Calculations on the (100) surface of NaAs (space group P21/c) with r2SCAN+rVV10 yield a surface formation energy of 0.32 J m⁻².